Simulation summary

Calculations on CsMgAs (P4/nmm) with hybrid DFT (HSE06) yield a theoretical direct gap Eg^dir of 1.87 eV and a theoretical band gap in the presence of spin-orbit coupling of 1.70 eV. Calculations on Mg2HF3 (Amm2) with DFT (r2SCAN) yield an energy separation ΔE to the next valence band of 2.96 eV. With DFT (r2SCAN), we obtain for Yb2FeAl3 (R-3m) a 3p orbital population per Al atom (occupied states) of 2.2 and an aluminum 3p band centre (filled states only, Fermi level at zero) of -2.83 eV. Calculations on ScTiIrZn (F-43m) with DFT (r2SCAN) (remark: metallic, and in good metals electrons carry most of the heat) yield a K/μ of 3.09, a P-wave velocity VP of 4.84 km s⁻¹, a shear-wave speed cs of 2.30 km s⁻¹, a Debye-averaged speed of sound of 2.59 km s⁻¹, a Debye temperature θD of 305 K and an amorphous limit of the lattice thermal conductivity of 0.82 W/(m·K).